DFT results

1. the 180° domain wall on (10-10) in wurtzite Zn0.583Mg0.417O, the zigzag inversion boundary IDB*, one random arrangement of 216 sites: r2SCAN+rVV10 a-axis length of the single-domain crystal 3.243 angstrom, single-domain lattice constant c 5.146 angstrom
2. gaseous Sn(OtBu)3⁺, singlet, cation of: tris(tert-butoxo)tin: ωB97X-D3(BJ) distance from central Sn to ligand O 1.894 angstrom, O–Sn–O angle 120 °
3. Pca2_1 HfO2 (111) slab in vacuum (2 cation layers), P along [001], double-sided H2O adsorption (4 per face) with 1 H⁺ removed at P+ and re-adsorbed at P−, all per 45 Å² cell: r2SCAN on r2SCAN+rVV10 geometries (remark: not checked against measurements) surface energy γ (mean of both faces, relative to the crystal and free H2O at 0 K) -0.31 J m-2, relative energy (references: bulk monoclinic P21/c and free H2O, 0 K) -155.8 meV per cation, total energy of the corresponding bulk phase relative to the bulk m-phase (P21/c) 61.7 meV per cation, reaction energy per cell of the bare film taking up H2O (negative when exothermic) -9.380 eV
4. Sc-doped wurtzite GaN (50% of cations replaced), dopants in full columns along [0001], no external stress, supercell composition Ga24Sc24N48: r²SCAN (remark: the same calculation in HSE06 missed its lab check) theoretical VBM–CBM gap (counting any defect levels) 3.20 eV
5. polar orthorhombic ZrO2 (space group Pca2_1) with 3.12% of the cations replaced by La and 3.12% by Ta, zero pressure, single Zr30LaTaO64 SQS realization, lowest switching path found with all atoms free to move independently, 32 f.u.: HSE06 on r2SCAN+rVV10 geometries (remark: not checked against measurements) ferroelectric switching barrier 31.7 meV per formula unit
6. the gas-phase dissociative electron attachment e⁻ + FSO3H → SO2F + OH⁻, parent molecule: fluorosulfonic acid: r2SCAN-D4//ωB97X-D3(BJ) (remark: not checked against measurements) 0 K thermochemical limit for the reaction 2.04 eV
7. two Sc atoms substituting for Al, paired, at the 180° domain wall on (10-10) in wurtzite AlN, (10-10) IDB*, defect charge q = 0, sites (0.333, 0.667, 0) and (-0.667, -0.333, 0) referred to the non-polar parent structure, wall area per defect 93 Å²: r2SCAN on r2SCAN+rVV10 geometries (remark: not checked against measurements) defect–domain-wall binding energy (positive = attractive) 0.057 eV, magnitude of the energy change of the defect from one domain to the other 0.000 eV
8. clean molybdenum (110) surface, ordered monolayer of the carboxylic acid C3H6O2 (R-COOH → RCOO* + ½ H2, R = ethyl): BEEF-vdW on rev-vdW-DF2 geometries (remark: this kind of calculation missed its lab check; at one density or more, a carboxylate has bent over, and binds through its carbon too) most stable coverage by energy per molecule (among 3.58, 4.09 and 4.77) 3.58 molecules/nm²
9. beta-Ga2O3 (C2/m), Li on Ga's site, on the Ga site with 4 O neighbours at a mean 1.84 Å, net spin 1 μB at charge -1 and 0 μB at charge -2, in a metastable form at charge -2: r²SCAN (remark: such barriers missed their lab check, and real ones can be far lower) ΔEb for electron capture, q = -1 (classical, from potential energy curves along the configuration coordinate) 0.41 eV, Marcus activation energy for electron capture by the defect in charge state -1 0.72 eV
10. OH-terminated amorphous Ta2O5 (4.7 OH nm⁻²), reaction Ru(EtCp)2 → Ru(EtCp)* + EtCp* (Ru(EtCp)2 = bis(ethylcyclopentadienyl)ruthenium), 1.27 nm² supercell, gas pressure 10 Pa: transition-state theory on HSE06-D3(BJ)//r2SCAN+rVV10 (remark: r2SCAN+rVV10 missed its lab check on sticking probabilities; a lower path may exist; one patch of a glass that a learned potential made; the product can fall back, so it assumes a further step that takes 1 s; the slab has a lower form; with estimated vibrations) log10 of the net rate per site in s⁻¹ at 150 °C, ignoring competing reactions -33.4, log10 of the net rate per site in s⁻¹ at 250 °C, ignoring competing reactions -27.4, log10 of the net rate per site in s⁻¹ at 350 °C, ignoring competing reactions -24.6, log10 of the net rate per site in s⁻¹ at 450 °C, ignoring competing reactions -23.3
11. Cu (Fm-3m), W solute: r²SCAN (remark: this method missed its lab check on differences between solutes) activation energy for vacancy-mediated diffusion at equilibrium, referenced to the most stable site 2.26 eV
12. CuAu-I GaAlAs2, Te_As, ordered alloy: DD-RSH-CAM (remark: a charge may not be stable; this method missed its lab check) (+1/−1) level relative to the valence band maximum 2.01 eV, (+1/−1) level's depth below the conduction band minimum 0.02 eV
13. Hf(HI)(NH)* dissociation into Hf(NH)* and HI* on the Hf/N-terminated HfN(100) surface: optB88-vdW//rev-vdW-DF2 (remark: the same calculation in rev-vdW-DF2 missed its lab check; the program warned about an electronic state; freeing the products takes more than this barrier; a reactant or product has no intact minimum; further bonds break past the saddle) forward activation barrier from the adsorbed reactant 0.38 eV
14. gaseous SiCl(CO), name: carbonylchlorosilicon: ωB97M-V//ωB97X-D3(BJ) (remark: not checked against measurements) adiabatic electron affinity (AEA) 1.60 eV
15. amorphous form of InGaZnO4, In atom (bonded to 5 O; 3.78 Å from the defect) at an O vacancy holding one H (charge -1; as H on metal; the missing O was bonded to 1 In, 1 Ga and 1 Zn; nearest metals In at 1.5 Å, Ga at 1.6 Å, Ga at 2.6 Å, Ga at 3.5 Å and Ga at 3.6 Å): HSE06 on r2SCAN geometries (remark: such values missed their lab check, which had only other elements; a learned potential made the glass; the structure isn't a minimum in HSE06; metals trap two of the electrons, and in HSE06 such forms are almost never as stable as charge +1) ¹¹⁵In NMR quadrupolar coupling parameter C_Q 263 MHz
16. HfSiO4 (I41/amd), interstitial Mo, in the growth that favours it most, with chemical potentials relative to the elements of 0 eV for Mo: r2SCAN with HSE06 band edges (remark: a lower state may be missing; an unsure finite-size correction; not checked against measurements) energy of formation for net charge +6 with the electron chemical potential at the VBM -9.15 eV, energy of formation for net charge +5 with the electron chemical potential at the VBM -8.33 eV, energy of formation for net charge +4 with the electron chemical potential at the VBM -5.81 eV, energy of formation for net charge +3 with the electron chemical potential at the VBM -4.22 eV
17. amorphous In-Zn oxide (In:Zn = 1:1), Zn atom (bonded to 4 O; 3.58 Å from the defect) at interstitial H (charge -1; as a hydroxyl; nearest metals Zn at 2.5 Å, In at 2.6 Å, In at 2.7 Å, Zn at 2.8 Å and In at 2.8 Å): LAK on r2SCAN geometries (remark: such values missed their lab check; a learned potential made the glass; it may ionize in a larger cell; metals trap two of the electrons, and in HSE06 such forms are almost never as stable as charge +1; includes a lasting rearrangement of the glass) C_Q(⁶⁷Zn) 26.5 MHz
18. amorphous In-Ga-Zn oxide (In:Ga:Zn = 1:3:2), Ga atom (bonded to 4 O; 3.44 Å from the defect) at an O vacancy (charge 0; the missing O was bonded to 1 In, 1 Ga and 2 Zn; nearest metals Ga at 1.5 Å, Zn at 1.5 Å, Zn at 2.3 Å, In at 2.7 Å and Ga at 3.4 Å): r²SCAN (remark: such values missed their lab check; a learned potential made the glass; the sign means little, as η is near 1) C_Q (e²qQ/h) of ⁷¹Ga 16.1 MHz, electric field gradient asymmetry parameter 0.96
19. gas-phase reaction TiCl(OiPr)3 → TiCl(OiPr)2 + OiPr: r2SCAN-D4//PBE0-D3(BJ) (remark: not checked against measurements) bond dissociation enthalpy (BDE) at 298 K 410.1 kJ mol⁻¹
20. gas-phase reaction [Y(NEt2)3]2 → 2 Y(NEt2)3: r2SCAN-D4//PBE0-D3(BJ) (remark: not checked against measurements) ΔH_298K of dissociation 200.9 kJ mol⁻¹
21. O-covered Ir(111) (0.25 ML, fcc sites, 2×2), Zr atom (bonded to 3 N and 5 C, and to O of the surface) of intact adsorbed ZrCp(NMe2)3, at a coverage of 0.98/nm²: r2SCAN ΔSCF on r2SCAN+rVV10 geometries (remark: its lab check passed, but had no case like this; its calibration, in a metal, may not carry over; less sure for a transition metal in a compound) binding energy of the Zr 3d5/2 photoemission line (zero at the Fermi level, calibrated using one measured line) 180.42 eV
22. OH-terminated amorphous SiO2 (4.1 OH nm⁻²), tris(dimethylamino)silane adsorbed on a full inhibitor layer of (dimethylamino)trimethylsilane (bound by SiMe3(NMe2) + H* → SiC3H9* + C2H7N; 2.8 per nm²), 1.45 nm² supercell, gas pressure 10 Pa: transition-state theory on optB88-vdW//r2SCAN+rVV10 (remark: not checked against measurements; one patch of a glass that a learned potential made; the slab has a lower form; with estimated vibrations) base-10 logarithm of the equilibrium fractional coverage of the intact adsorbate at 250 °C, without reactions -6.9
23. body-centered cubic Nb, silicon–vacancy pair moving on the niobium sublattice, path: the lowest for long-range travel: r²SCAN (remark: an unconfirmed saddle) migration barrier Em 0.98 eV
24. the reaction PH2* → PH* + H* on Co/Si-terminated CoSi(100): r2SCAN+rVV10//rev-vdW-DF2 (remark: not checked against measurements; the slab's lower magnetic state isn't used) reaction energy for separately adsorbed reactants and products -0.14 eV